DFT results

r2SCAN gives monoclinic Ca$_{2}$Ir$_{2}$Ge (No. 15) an average interband ε₂ between 800 and 2500 nm of 23.
r2SCAN predicts that orthorhombic La$_{7}$VO$_{7}$Se$_{5}$ (No. 63) has a number of 5d electrons per lanthanum atom in filled states of 1.3, a normalized first moment of the occupied La 5d projected density of states about the VBM of -3.52 eV, a number of 4f electrons per lanthanum atom in filled states of 0.2, a normalized first moment of the occupied La 4f projected density of states about the VBM of -2.70 eV, a number of 3d electrons per vanadium atom in filled states of 3.3 and a normalized first moment of the occupied V 3d projected density of states about the VBM of -1.94 eV.
r2SCAN gives orthorhombic La$_{4}$PdN$_{2}$ (No. 63) a formation enthalpy of -1.05 eV/atom.
r2SCAN predicts that NiInHfS3 (P-1) has a net spin moment of 0.17 μB per atom.